First-principles data

AgCu8Se6 in R-3, S dopant on a Se site (SSe), substituted fraction x = 1/12; HSE06; density of states within about 0.4 eV of the Fermi level: 0.394 states/eV per atom
Fr3As in P63/mmc, neutral As interstitial (As_i), simulation box of 24 atoms; PBEsol; density of states within about 0.4 eV of the Fermi level: 1.036 states/eV per atom
TaNb2Mo2Si10 in Fmmm, neutral Nb antisite on the Mo site (NbMo), simulation box of 45 atoms; r²SCAN-L; density of states within about 0.4 eV of the Fermi level: 0.279 states/eV per atom
Fe3Pd2 in P4/mmm; WC; density of states within about 0.4 eV of the Fermi level: 0.814 states/eV per atom; spin polarisation near the Fermi level: -59.79 %; largest spin moment on one atom: 3.036 μB